[HSE06] strontium tellurite (P21/c): total magnetic moment per atom = 0.00 μB/atom
[r2SCAN+rVV10] Bi2GeS4 (R-3m): total magnetic moment per atom = 0.00 μB/atom
[r2SCAN+U] Ti2V3O10 (titanium vanadium oxide) (Pmn21) (remark: the magnetic order is undecided): total magnetic moment per atom = 0.00 μB/atom
[SCAN] KTaN2 (potassium tantalum nitride) (I-42d): total magnetic moment per atom = 0.00 μB/atom
[r2SCAN+U] MgTiIrO6 (magnesium titanium iridium oxide) (P42nm): total magnetic moment per atom = 0.00 μB/atom
[r2SCAN] hexagonal rhenium diboride (P63/mmc): total magnetic moment per atom = 0.00 μB/atom
[r2SCAN] ruthenium monosulfide (P63/mmc): total magnetic moment per atom = 0.00 μB/atom
[r2SCAN] Pb6ZrO8 (I4/mmm): total magnetic moment per atom = 0.00 μB/atom
[r2SCAN] NdAg3As (neodymium silver arsenide) (P4/nmm) (remark: 4f moments left out): total magnetic moment per atom = 0.00 μB/atom
[r2SCAN] CaMnSiS4 (Ama2): total magnetic moment per atom = 0.00 μB/atom
[HSE06] weberite calcium pyroantimonate: total magnetic moment per atom = 0.00 μB/atom
[PBEsol] intermetallic La2Zn3Al5 (P4mm): total magnetic moment per atom = 0.00 μB/atom
[HSE06+D3] trifluorosulfonium tetrafluoroborate (P31): total magnetic moment per atom = 0.00 μB/atom
[r2SCAN] intermetallic Co2ZnGa (I4/mmm): total magnetic moment per atom = 0.00 μB/atom
[r2SCAN+rVV10] Rb3LiBr4 (rubidium lithium bromide) (P4/nmm): total magnetic moment per atom = 0.00 μB/atom
[r2SCAN] CuBSeS (I212121): total magnetic moment per atom = 0.00 μB/atom
[PBEsol] ZrSn2O6 (zirconium tin oxide) (Cmmm): total magnetic moment per atom = 0.00 μB/atom
[r2SCANh] BaHgSnP2 (barium mercury tin phosphide) (Cc): total magnetic moment per atom = 0.00 μB/atom
[r2SCAN+rVV10] K2ZnV2O7 (potassium zinc vanadium oxide) (P42/mnm): total magnetic moment per atom = 0.00 μB/atom
[r2SCAN+rVV10] CaPbCu2SnTe4 (F222): total magnetic moment per atom = 0.00 μB/atom
[r2SCAN] rhodium triantimonide (Im-3): total magnetic moment per atom = 0.00 μB/atom
[r2SCAN] Ba2BiAlTe3Se2 (Pnma): total magnetic moment per atom = 0.00 μB/atom
[HSEsol] BaPbHf2S6 (Pmn21): total magnetic moment per atom = 0.00 μB/atom
[optB86b-vdW] β-arsenic tritelluride (R-3m): total magnetic moment per atom = 0.00 μB/atom
[r2SCAN] Cu2S (P43212): total magnetic moment per atom = 0.00 μB/atom
[r2SCAN+rVV10] TiSnCl6 (titanium tin chloride) (R3): total magnetic moment per atom = 0.00 μB/atom
[r2SCAN] Y3Cu2Al7 (R-3m): total magnetic moment per atom = 0.00 μB/atom
[r2SCAN] Sr4Dy2NiGa2O11 (C2/m) (remark: 4f moments left out): total magnetic moment per atom = 0.00 μB/atom
[r2SCAN+rVV10] PbSeO3 (R3m): total magnetic moment per atom = 0.00 μB/atom
[r2SCAN+U] Fe3InO6 (iron indium oxide) (Ia-3): total magnetic moment per atom = 0.00 μB/atom
[r2SCAN+rVV10] Ba2CeThAs4 (barium cerium thorium arsenide) (Imma): total magnetic moment per atom = 0.00 μB/atom
[r2SCAN+rVV10] BaCaV2O7 (barium calcium vanadium oxide) (Pnma): total magnetic moment per atom = 0.00 μB/atom